{"compound": "lead zinc sulfide (Pb2ZnS3)", "space_group": "C2/m", "method": "AM05", "calculated band gap [eV]": 0.4}
{"compound": "thallium tin lead bromide (Tl2SnPbBr6)", "space_group": "R3", "method": "DFT-LDA", "calculated band gap [eV]": 2.0}
{"compound": "SrIn5", "space_group": "P6/mmm", "system": "+2.25% shear strain between [11-20] and [0001]", "method": "TPSS", "calculated band gap [eV]": 0.0}
{"compound": "gold gallium telluride (AuGaTe2)", "space_group": "I-42d", "system": "+1.2% uniaxial strain along [110]", "method": "DFT (PBEsol)", "calculated band gap [eV]": 0.0}